Simulation summary

uncovered (111) face of iridium, surface Ir atom (bonded to 9 Ir, and to C and Al of the adsorbate; 0.2 Å above the adsorbate-free surface's top heavy atom) beside the adsorbed product of the step AlHMe2 → AlMe2* + H*, surface coverage 0.98 nm⁻²; r2SCAN+rVV10 (remark: the product may have lower forms); d_min(Ir–Ir): 2.70 angstrom; d_max(Ir–Ir): 2.84 angstrom; surface–adsorbate Ir–C bond length: 2.16 angstrom; surface–adsorbate Ir–Al bond length: 2.61 angstrom